First-principles data

| Compound | Symmetry | Method | Remark | Result |
|---|---|---|---|---|
| Zn6S2SeTe3 | P3m1 | Stillinger-Weber (force field) | - | elastic tensor component C44 27.62 GPa; VRH Poisson's ratio 0.326; aggregate compressional wave velocity V_P 5.134 km/s; transverse elastic wave velocity in the polycrystal 2.607 km/s; Debye temperature (elastic) 298.6 K |
| hexagonal Cr2FeN (chromium iron nitride) | P63/mmc | PET-OMat-S (machine-learned potential) | - | elastic tensor component C44 38.80 GPa; VRH Poisson's ratio 0.401; aggregate compressional wave velocity V_P 6.221 km/s; transverse elastic wave velocity in the polycrystal 2.532 km/s; Debye temperature (elastic) 396.0 K |
| tetragonal intermetallic MnPtPd2 | P4/mmm | SevenNet-l3i5 (machine-learned potential) | - | elastic tensor component C44 88.75 GPa; VRH Poisson's ratio 0.322; aggregate compressional wave velocity V_P 4.515 km/s; transverse elastic wave velocity in the polycrystal 2.311 km/s; Debye temperature (elastic) 311.3 K |
| rhombohedral Zn2Mg3S4Se | R3m | SevenNet-0 (machine-learned potential) | - | elastic tensor component C44 20.15 GPa; VRH Poisson's ratio 0.318; aggregate compressional wave velocity V_P 5.393 km/s; transverse elastic wave velocity in the polycrystal 2.787 km/s; Debye temperature (elastic) 328.5 K |
| tetragonal intermetallic HgPt5Pd2 | I4/mmm | MACE-MPA-0 (machine-learned potential) | - | elastic tensor component C44 69.34 GPa; VRH Poisson's ratio 0.380; aggregate compressional wave velocity V_P 3.768 km/s; transverse elastic wave velocity in the polycrystal 1.657 km/s; Debye temperature (elastic) 220.5 K |
| trigonal AlMoN2 (aluminum molybdenum nitride) | P-3m1 | PET-OMat-S (machine-learned potential) | - | elastic tensor component C44 199.5 GPa; VRH Poisson's ratio 0.221; aggregate compressional wave velocity V_P 9.075 km/s; transverse elastic wave velocity in the polycrystal 5.434 km/s; Debye temperature (elastic) 850.9 K |
| tetragonal intermetallic HfCoAl5 | P4/mmm | PET-OMat-S (machine-learned potential) | - | elastic tensor component C44 70.51 GPa; VRH Poisson's ratio 0.226; aggregate compressional wave velocity V_P 6.213 km/s; transverse elastic wave velocity in the polycrystal 3.698 km/s; Debye temperature (elastic) 482.9 K |
| rhombohedral Bi6O8Se | R-3 | MACE-MPA-0 (machine-learned potential) | - | elastic tensor component C44 13.85 GPa; VRH Poisson's ratio 0.222; aggregate compressional wave velocity V_P 2.434 km/s; transverse elastic wave velocity in the polycrystal 1.455 km/s; Debye temperature (elastic) 178.8 K |
| hexagonal intermetallic Ta4Ru3 | P6/mmm | MACE-MPA-0 (machine-learned potential) | - | elastic tensor component C44 28.78 GPa; VRH Poisson's ratio 0.401; aggregate compressional wave velocity V_P 4.504 km/s; transverse elastic wave velocity in the polycrystal 1.830 km/s; Debye temperature (elastic) 242.7 K |
| cubic intermetallic TiFeNiZn | F-43m | DFT (PBEsol) | - | elastic tensor component C44 110.6 GPa; VRH Poisson's ratio 0.307; aggregate compressional wave velocity V_P 6.221 km/s; transverse elastic wave velocity in the polycrystal 3.282 km/s; Debye temperature (elastic) 478.6 K |
| tetragonal intermetallic Co2FeNi3 | P4/mmm | MEAM (force field) | - | elastic tensor component C44 103.2 GPa; VRH Poisson's ratio 0.306; aggregate compressional wave velocity V_P 6.009 km/s; transverse elastic wave velocity in the polycrystal 3.179 km/s; Debye temperature (elastic) 472.9 K |
| Cd3ZnSTe3 | R3m | PET-OMat-S (machine-learned potential) | - | elastic tensor component C44 13.33 GPa; VRH Poisson's ratio 0.326; aggregate compressional wave velocity V_P 3.368 km/s; transverse elastic wave velocity in the polycrystal 1.710 km/s; Debye temperature (elastic) 179.8 K |
| tetragonal La3Ni2N6 (lanthanum nickel nitride) | I4/mmm | PET-MAD-S 1.6 (machine-learned potential) | not the ground state | elastic tensor component C44 60.14 GPa; VRH Poisson's ratio 0.363; aggregate compressional wave velocity V_P 5.461 km/s; transverse elastic wave velocity in the polycrystal 2.532 km/s; Debye temperature (elastic) 353.4 K |
| trigonal TlIrCrO6 (thallium iridium chromium oxide) | P312 | SevenNet-0 (machine-learned potential) | - | elastic tensor component C44 11.32 GPa; VRH Poisson's ratio 0.395; aggregate compressional wave velocity V_P 3.635 km/s; transverse elastic wave velocity in the polycrystal 1.514 km/s; Debye temperature (elastic) 220.1 K |
| LaRuSbO6 | P312 | optPBE-vdW | - | elastic tensor component C44 55.26 GPa; highest spin moment of any atom 1.461 μ_B; VRH Poisson's ratio 0.333; aggregate compressional wave velocity V_P 5.802 km/s; transverse elastic wave velocity in the polycrystal 2.903 km/s; Debye temperature (elastic) 400.1 K |
| tetragonal intermetallic TaPd8 | I4/mmm | GFN1-xTB (tight binding) | - | elastic tensor component C44 58.11 GPa; VRH Poisson's ratio 0.373; aggregate compressional wave velocity V_P 4.242 km/s; transverse elastic wave velocity in the polycrystal 1.908 km/s; Debye temperature (elastic) 259.1 K |